Simulation summary

According to r²SCAN, Cu1 La3 S7 Si1 [P6_3, #173] (600 K) has a cubic force at classical thermal amplitudes (% of harmonic) of 25, a Γ_4ph as a percentage of Γ_total for heat-carrying phonons of 8 and a percentage of κ_lat carried by phonon coherences of 16.

At the HSE06 level, Al1 O3 Sb1 [R-3, #148] shows a high-frequency dielectric constant ε_∞ of 3.54, a refraction index of 1.88, a birefringence magnitude of 0.077, an optical reflectivity at photon energies below E_g of 0.094 and a high-frequency polarizability α_∞ of 7.61 Å³ per formula unit.

According to r2SCAN+U, ZnMnWO6 [P42nm] (at 300 K) has a phononic part of the thermal conductivity of 7.2 W/m-K, an isotopically pure κ_ph of 7.2 W/m-K, a lattice thermal conductivity at a grain size of 100 nm of 4.6 W/m-K, a lattice thermal diffusivity of 2.4 mm²/s, a heat capacity at constant volume (C_v) of 2.95 MJ/(m³ K) and a C_v-weighted anharmonic phonon linewidth as % of frequency of 2.2.

According to HSE06 with spin–orbit coupling, holes in the valence band of O8 Te1 Ti3 [P1, #1] (remark: The holes are so heavy that they may hop rather than move in bands, which the calculation assumes) has a thermoelectric power at 600 K and a carrier density of 1e+18 cm⁻³ of 773 μV K⁻¹, a thermoelectric power at 600 K and a carrier density of 1e+19 cm⁻³ of 575 μV K⁻¹, a thermoelectric power at 600 K and a carrier density of 1e+20 cm⁻³ of 376 μV K⁻¹ and a thermoelectric power at 600 K and a carrier density of 1e+21 cm⁻³ of 171 μV K⁻¹.